LuO(OH) (Pnma); r2SCANh; computed bandgap: 5.73 eV
Y4AsP3 (R-3m, no. 166); r2SCANh; volume per atom: 23.3 Å³/atom
NpPd2Ge2 (P4/nmm, no. 129); PBEsol; largest atom-resolved magnetic moment: 3.66 Bohr magnetons; magnetisation μ_0M: 0.00 T; modulus of the electron spin polarization P(E_F): 0.0 %; min(E_non-FM) − E_FM: -42 meV per magnetic atom
PbB26O40 (C2, no. 5); HSE06; computed minimum direct energy gap: 5.43 eV; computed band gap with SOC: 4.29 eV; mass per unit volume: 2.78 g/cm³; signed distance to the hull of all other phases (positive above): 15 meV/atom
Li2BeGeO4 (C222_1, no. 20); r2SCAN+rVV10; net magnetic moment μ: 0.00 μ_B/atom
Cs2As4O7 (C2, no. 5); r²SCAN; mass per unit volume: 3.94 g/cm³; E_coh: 3.97 eV per atom
Ba2Ni3Pd12Ag2 (R-3m, no. 166), no spin; r²SCAN; bulk modulus B_0: 126 GPa
CaGaGe (P6_3/mmc, no. 194); r²SCAN; shear modulus: 39 GPa; tensile modulus: 94 GPa
NaUO2Br2 (Amm2, no. 38); r2SCAN+U; mass per unit volume: 4.89 g/cm³; signed distance to the hull of all other phases (positive above): 43 meV/atom
Li5V3O8 (F222); r2SCAN+rVV10; volume per atom: 8.3 Å³/atom
HfPtAl (P63/mmc); r²SCAN (remark: the magnetic order is undecided); largest atom-resolved magnetic moment: 0.12 Bohr magnetons; magnetisation μ_0M: 0.04 T; modulus of the electron spin polarization P(E_F): 25 %; min(E_non-FM) − E_FM: 4 meV per magnetic atom
SrPd2AuGa2 (Imma); r²SCAN; volume per atom: 19.1 Å³/atom
Gd2CrO4 (Cmce, no. 64); r2SCAN+U; net magnetic moment μ: 0.00 μ_B/atom
chalcopyrite CuBSe2 (I-42d); HSEsol; computed minimum direct energy gap: 2.26 eV; mass per unit volume: 5.85 g/cm³
rubidium iron molybdate (RbFeMo2O8) (P-3m1, no. 164); r²SCAN; net magnetic moment μ: 0.00 μ_B/atom
Cs2NiPdF6 (Fm-3m, no. 225); PBE; mass per unit volume: 5.58 g/cm³; signed distance to the hull of all other phases (positive above): 81 meV/atom; E_coh: 3.66 eV per atom
LaMn2TeO6 (P1, no. 1); r²SCAN; net magnetic moment μ: 0.00 μ_B/atom
Mn2OCl4 (P-1, no. 2); r²SCAN; computed minimum direct energy gap: 1.41 eV
CaIr2B2 (Fddd, no. 70); r²SCAN; computed bandgap: 0.00 eV
celestite (strontium sulfate); diffusion Monte Carlo on cohesion (with LDA's fixed nodes, against r2SCAN); DMC correction to the cohesive energy: -0.10 eV per atom
Pr10Si6O20(CN2)N4 (P-1, no. 2); r²SCAN; formation energy per atom: -2.96 eV per atom
Ti4N5 (C2/m, no. 12); r²SCAN; mass per unit volume: 4.67 g/cm³; signed distance to the hull of all other phases (positive above): 23 meV/atom; E_coh: 6.48 eV per atom; density of states at the Fermi level: 0.21 per eV per atom
Rb2HgO2 (I4/mmm); r²SCAN; bulk modulus B_0: 29 GPa
NbMnP (P-62m, no. 189); r²SCAN; energy gain of noncollinear order over the lowest collinear state: 6.1 meV per magnetic atom; stabilisation energy of non-collinear magnetic order at fixed crystal structure: 8.2 meV per magnetic atom; energy lowering from the most stable planar or collinear to a non-coplanar spin structure: 0.0 meV per magnetic atom; E(trial's own order) − E(lowest order found, collinear or not): 6.1 meV per magnetic atom; relative spin angle θ for the closest neighbors that are not collinear: 120 degrees; net magnetic moment per magnetic atom with unconstrained spin directions: 0.00 Bohr magnetons